Computed values

rutile-type SiO2
functional: r²SCAN
unit cell dimension a: 4.183 angstrom
c: 2.673 angstrom
theoretical density: 4.266 g/cm³
mean nearest-neighbour distance: 1.762 angstrom
Si–neighbour distance averaged over the 6 closest atoms: 1.778 angstrom
expt.: a = 4.179, c = 2.665 Å (stishovite, 298 K, X-ray diffraction), density 4.29 g/cm³ (stishovite (rutile structure), 298 K)

Rb2NiTe2 [C2/m]
functional: GGA-PBE
unit cell dimension a: 9.059 angstrom
b-axis lattice constant: 10.91 angstrom
c: 3.911 angstrom

Si, Ga_Si defect, 1 out of 32
functional: GGA-PBE
unit cell dimension a: 5.477 angstrom
relative change in volume per atom: 0.466 %

NbWCrN3 [P3m1]
functional: GGA-PBEsol
unit cell dimension a: 2.818 angstrom
c: 16.58 angstrom